Calculated properties

According to r2SCAN+D3(BJ), YCuSTe (#166) has a hole mass (harmonic mean over directions) of 0.580 m_e. At the r2SCAN+rVV10+SOC level, PbTiF6 (Fm-3m) shows a hole mass (harmonic mean over directions) of 0.678 m_e. According to WC, MgCd2ZnSe4 (magnesium cadmium zinc selenide) (#160) has a hole mass (harmonic mean over directions) of 0.263 m_e. At the LAK level, GaAl3P3Sb (#38) shows a hole mass (harmonic mean over directions) of 0.282 m_e. According to DFT-PBEsol, SbGaO3 (#54) has a hole mass (harmonic mean over directions) of 0.988 m_e. According to r2SCAN+D3(BJ), chalcopyrite LiGaTe2 (I-42d) has a hole mass (harmonic mean over directions) of 0.374 m_e. According to rMS-RPBEl, LiAgB2S4 (#82) has a hole mass (harmonic mean over directions) of 1.104 m_e and an energy of mixing from LiBS2 and AgBS2 in the I-42d structure of -0.356 meV/atom. At the DFT-r2SCAN level, KAl2F7 (Cmmm) (remark: doubtful) shows a hole mass (harmonic mean over directions) of 3.874 m_e. According to DFT-r2SCAN, Ag2InGaF6 (C2/m) (remark: doubtful: two programs disagree under PBEsol) has a hole mass (harmonic mean over directions) of 1.236 m_e. At the DFT-PBEsol level, BaCaGeS4 (#11) shows a hole mass (harmonic mean over directions) of 0.631 m_e. At the N12 level, ScGa2AlN4 (Pmm2) (remark: doubtful) shows a hole mass (harmonic mean over directions) of 1.416 m_e. According to DFT-r2SCAN, ScInTeS5 (P1) has a hole mass (harmonic mean over directions) of 1.634 m_e, a shear modulus (Hill average) of 9.43 GPa, a Young's modulus (Hill average) of 24.06 GPa, a Poisson's ratio (Hill average) of 0.275 and a longitudinal speed of sound in a polycrystal of 3.053 km/s. According to DFT-r2SCAN, Na2BaSrAs2 (sodium barium strontium arsenide) (#115) has a hole mass (harmonic mean over directions) of 1.170 m_e. At the optPBE-vdW level, Cd2HgSeTe2 (#5) shows a hole mass (harmonic mean over directions) of 0.499 m_e. At the DFT (LDA) level, Cu4ZrS4 (copper zirconium sulfide) (#121) shows a hole mass (harmonic mean over directions) of 1.494 m_e. According to HLE16, In3Ga3P5As (P3m1) has a hole mass (harmonic mean over directions) of 0.290 m_e. According to DFT-r2SCAN, CaHgZnS3 (P3m1) has a hole mass (harmonic mean over directions) of 0.535 m_e. At the DFT-PBEsol level, KLiBe2P2 (P-3m1) (remark: doubtful) shows a hole mass (harmonic mean over directions) of 0.438 m_e. According to DFT-PBEsol, HfTiSn2C4 (hafnium titanium tin carbide) (#156) has a hole mass (harmonic mean over directions) of 0.502 m_e, a shear modulus (Hill average) of 56.95 GPa, a Young's modulus (Hill average) of 151.3 GPa, an elastic constant C11 of 251.6 GPa and an elastic constant C12 of 111.5 GPa. At the r2SCAN+rVV10 level, Sr2TeI2 (#164) shows a hole mass (harmonic mean over directions) of 0.675 m_e. According to DFT-PBEsol, AlNbO4 (aluminum niobium oxide) (#216) (remark: doubtful) has a hole mass (harmonic mean over directions) of 2.344 m_e. At the DFT-PBEsol level, Cs2Bi2O5 (cesium bismuth oxide) (#1) (remark: doubtful) shows a hole mass (harmonic mean over directions) of 2.041 m_e. At the TASK level, InGa5AlAs7 (indium gallium aluminum arsenide) (#160) shows a hole mass (harmonic mean over directions) of 0.244 m_e. According to DFT-r2SCAN, ZnHgSnGeP4 (I-4) has a hole mass (harmonic mean over directions) of 0.164 m_e, a highest zone-centre vibration of the computed cell of 377.2 cm⁻¹ and an energy of mixing from Hg2SnGeP4 and Zn2SnGeP4 in the I-4 structure of -3.354 meV/atom. At the vdW-DF level, InScO3 (indium scandium oxide) (#155) shows a hole mass (harmonic mean over directions) of 1.469 m_e. According to DFT (LDA), Cu2CdSiSe2Te2 (#5) has a hole mass (harmonic mean over directions) of 0.136 m_e. According to DFT-PBEsol, KAcPb2Se4 (potassium actinium lead selenide) (#139) has a hole mass (harmonic mean over directions) of 0.165 m_e, a shear modulus (Hill average) of 23.81 GPa, a Young's modulus (Hill average) of 61.13 GPa, an elastic constant C11 of 120.7 GPa and an elastic constant C12 of 13.49 GPa. According to WC, AlPS4 (#82) (remark: doubtful) has a hole mass (harmonic mean over directions) of 1.019 m_e. According to DFT-r2SCAN, KSnAlF6 (potassium tin aluminum fluoride) (#1) (remark: doubtful) has a hole mass (harmonic mean over directions) of 2.209 m_e. According to DFT-r2SCAN, K2HSCl (P21/m) (remark: doubtful) has a hole mass (harmonic mean over directions) of 2.063 m_e. According to DFT-r2SCAN, AgZn2AlS4 (silver zinc aluminum sulfide) (#121) has a hole mass (harmonic mean over directions) of 0.708 m_e and a highest zone-centre vibration of the computed cell of 446.7 cm⁻¹. At the AM05 level, LuScV2O8 (lutetium scandium vanadium oxide) (#119) shows a hole mass (harmonic mean over directions) of 5.176 m_e and an energy of mixing from ScVO4 and LuVO4 in the I41/amd structure of 7.245 meV/atom.